Calculated properties

When a pair made of substitutional Li on the Zn site and substitutional Li on the Zn site in ZnO (lowest-energy configuration for each charge state) is calculated with DFT-HSE06 (remark: not checked against measurements), the hydrostatic strain-induced shift in formation energy for charge state q = 0 at ΔV/V = -1.5% is 26 meV, the hydrostatic strain-induced shift in formation energy for charge state q = 0 at ΔV/V = +1.5% is -42 meV, the formation enthalpy change of the defect in charge state 0 with -2% equibiaxial strain in the (001) plane is -14 meV, the formation enthalpy change of the defect in charge state 0 with +2% equibiaxial strain in the (001) plane is -76 meV, the change in defect formation energy at -1% strain under uniaxial stress along [100] for charge state 0, most favorable orientation is -41 meV and the change in defect formation energy at +1% strain under uniaxial stress along [100] for charge state 0, most favorable orientation is -35 meV.

We ran DFT-HSE06 on a pair made of substitutional Ga on the Ge site and substitutional Ga on the Ge site in rutile GeO2 (lowest-energy configuration for each charge state) (remark: the pair may not be bound; not checked against measurements) and found that its ΔE_form at ε_vol = -1.5% (hydrostatic), q = -2, E_F at VBM is 170 meV, its ΔE_form at ε_vol = +1.5% (hydrostatic), q = -2, E_F at VBM is -166 meV, its formation energy at -2% (001) biaxial strain relative to the unstrained crystal, charge state -2, Fermi level at the valence band maximum is 299 meV, its formation energy at +2% (001) biaxial strain relative to the unstrained crystal, charge state -2, Fermi level at the valence band maximum is -232 meV, its ΔE_f (q = -2, E_F = E_VBM) at -1% strain under uniaxial stress along [100] is 49 meV and its ΔE_f (q = -2, E_F = E_VBM) at +1% strain under uniaxial stress along [100] is -26 meV.

We ran DFT-HSE06 on Al on Si's site next to Zr on Si's site in α-quartz SiO2 in P3221 (in its lowest form at each charge) (remark: the supercell may bias an open shell's anisotropy; not checked against measurements) and found that its hydrostatic strain-induced shift in formation energy for charge state q = 0 at ΔV/V = -1.5% is 79 meV, its hydrostatic strain-induced shift in formation energy for charge state q = 0 at ΔV/V = +1.5% is -78 meV, its formation enthalpy change of the defect in charge state 0 with -2% equibiaxial strain in the (001) plane is 225 meV, its formation enthalpy change of the defect in charge state 0 with +2% equibiaxial strain in the (001) plane is -226 meV, its change in defect formation energy at -1% strain under uniaxial stress along [100] for charge state 0, most favorable orientation is 13 meV and its change in defect formation energy at +1% strain under uniaxial stress along [100] for charge state 0, most favorable orientation is -88 meV.

We ran DFT-HSE06 on a pair made of the Li interstitial and substitutional Y on the Hf site in monoclinic HfO2 (lowest-energy configuration for each charge state) (remark: not checked against measurements) and found that its hydrostatic strain-induced shift in formation energy for charge state q = 0 at ΔV/V = -1.5% is 179 meV, its hydrostatic strain-induced shift in formation energy for charge state q = 0 at ΔV/V = +1.5% is -187 meV, its formation enthalpy change of the defect in charge state 0 with -2% equibiaxial strain in the (001) plane is 359 meV, its formation enthalpy change of the defect in charge state 0 with +2% equibiaxial strain in the (001) plane is -355 meV, its change in defect formation energy at -1% strain under uniaxial stress along [100], charge state 0 is 80 meV and its change in defect formation energy at +1% strain under uniaxial stress along [100], charge state 0 is -84 meV.

We ran DFT-HSE06 on Be on Al's site next to C on N's site in wurtzite AlN in P63mc (in its lowest form at each charge) (remark: the pair may not be bound; not checked against measurements) and found that its ΔE_form at ε_vol = -1.5% (hydrostatic), q = -2, E_F at VBM is 14 meV, its ΔE_form at ε_vol = +1.5% (hydrostatic), q = -2, E_F at VBM is -24 meV, its formation energy at -2% (001) biaxial strain relative to the unstrained crystal, charge state -2, Fermi level at the valence band maximum is 428 meV, its formation energy at +2% (001) biaxial strain relative to the unstrained crystal, charge state -2, Fermi level at the valence band maximum is -514 meV, its change in defect formation energy at -1% strain under uniaxial stress along [100] for charge state -2, most favorable orientation, Fermi level at the VBM is 85 meV and its change in defect formation energy at +1% strain under uniaxial stress along [100] for charge state -2, most favorable orientation, Fermi level at the VBM is -95 meV.

We ran DFT-HSE06 on B on Si's site next to Mg on Si's site in 4H-SiC in P63mc (in its lowest form at each charge) (remark: the spin is unsure; not checked against measurements) and found that its hydrostatic strain-induced shift in formation energy for charge state q = 0 at ΔV/V = -1.5% is 14 meV, its hydrostatic strain-induced shift in formation energy for charge state q = 0 at ΔV/V = +1.5% is -20 meV, its formation enthalpy change of the defect in charge state 0 with -2% equibiaxial strain in the (001) plane is 4 meV, its formation enthalpy change of the defect in charge state 0 with +2% equibiaxial strain in the (001) plane is -105 meV, its change in defect formation energy at -1% strain under uniaxial stress along [100] for charge state 0, most favorable orientation is -17 meV and its change in defect formation energy at +1% strain under uniaxial stress along [100] for charge state 0, most favorable orientation is -34 meV.

When a pair made of substitutional Nb on the Zr site and substitutional Ga on the Zr site in monoclinic ZrO2 in No. 14 (lowest-energy configuration for each charge state) is calculated with DFT-HSE06 (remark: the supercell may bias an open shell's anisotropy; not checked against measurements), the ΔE_form at ε_vol = -1.5% (hydrostatic), q = -1, E_F at VBM is -71 meV, the ΔE_form at ε_vol = +1.5% (hydrostatic), q = -1, E_F at VBM is 87 meV, the formation energy at -2% (001) biaxial strain relative to the unstrained crystal, charge state -1, Fermi level at the valence band maximum is -267 meV, the formation energy at +2% (001) biaxial strain relative to the unstrained crystal, charge state -1, Fermi level at the valence band maximum is 219 meV, the ΔE_f (q = -1, E_F = E_VBM) at -1% strain under uniaxial stress along [100] is 1 meV and the ΔE_f (q = -1, E_F = E_VBM) at +1% strain under uniaxial stress along [100] is 2 meV.

When a pair made of the O self-interstitial and substitutional In on the Ga site in beta-Ga2O3 in No. 12 (lowest-energy configuration for each charge state) is calculated with DFT-HSE06 (remark: not checked against measurements), the ΔE_form at ε_vol = -1.5% (hydrostatic), q = -2, E_F at VBM is 254 meV, the ΔE_form at ε_vol = +1.5% (hydrostatic), q = -2, E_F at VBM is -250 meV, the formation energy at +2% (001) biaxial strain relative to the unstrained crystal, charge state -2, Fermi level at the valence band maximum is -593 meV, the ΔE_f (q = -2, E_F = E_VBM) at -1% strain under uniaxial stress along [100] is -62 meV and the ΔE_f (q = -2, E_F = E_VBM) at +1% strain under uniaxial stress along [100] is 58 meV.

When a pair made of S on a lattice site and O on a lattice site in cubic diamond (C) (lowest-energy configuration for each charge state) is calculated with DFT-HSE06, the ΔE_form at ε_vol = -1.5% (hydrostatic), q = +1, E_F at VBM is 501 meV, the ΔE_form at ε_vol = +1.5% (hydrostatic), q = +1, E_F at VBM is -492 meV, the E_f(ε) − E_f(0) for charge state q = +1 with E_F at the VBM, biaxial strain ε = -2% in the (001) plane, most favorable orientation is 882 meV, the E_f(ε) − E_f(0) for charge state q = +1 with E_F at the VBM, biaxial strain ε = +2% in the (001) plane, most favorable orientation is -1120 meV, the change in defect formation energy at -1% strain under uniaxial stress along [110] for charge state +1, most favorable orientation, Fermi level at the VBM is 171 meV and the change in defect formation energy at +1% strain under uniaxial stress along [110] for charge state +1, most favorable orientation, Fermi level at the VBM is -309 meV.